First-principles data

O-site co-substituted BaTiO<sub>3</sub> perovskite (1 N + 1 F, 8-f.u. cell), lowest-energy config. found, stress = 0, SG Cm
functional: r2SCAN+rVV10
remark: not checked against measurements
average bond length d<sub>av</sub> of Ba: 2.834 angstrom
minimum Ba bond distance d<sub>min</sub>: 2.746 angstrom
effective coordination number of Ba: 11.9
maximum deviation of barium from its ideal crystallographic position: 0.11 angstrom
average bond length d<sub>av</sub> of Ti: 1.957 angstrom
minimum Ti bond distance d<sub>min</sub>: 1.836 angstrom

H2O adsorbed on β-Si3N4(0001) with 6.0 F and 6.0 NH per nm², coverage 0.67 per nm², intact
functional: RPBE-D3//r2SCAN+rVV10
remark: not checked against measurements
E<sub>ads</sub> (negative for stable adsorption): -0.38 eV

NiP3 in Im-3, r2SCAN structure
functional: r²SCAN
⟨v<sub>F</sub>⟩: 3.12 ×10⁵ m/s

Si(100)-(2×1) with H-Si-Si-H surface dimers (one H per dimer atom), reaction [C4H9O3P]H* + HfCl4 → [C4H9O3P]HfCl3* + HCl at a full inhibitor layer of butylphosphonic acid (bound by BuPO3H2 + H* → PC4H10O3* + H2; 5.1 per nm²), 1.18 nm² of surface per supercell
functional: rev-vdW-DF2//r2SCAN+rVV10
remark: not checked against measurements; a chelated product may be lower
reaction energy to the fully separated products, referenced to the separated reactants: 2.16 eV